| Compound | Space group | Theory | Result |
|---|---|---|---|
| 1T-zirconium(IV) telluride | No. 164 | LDA | average volume per atom 27.3 Å^3/atom |
| cubic Cr3Sn | No. 223 | r²SCAN | DOS within ~0.2 eV of EF 0.934 states/eV per atom |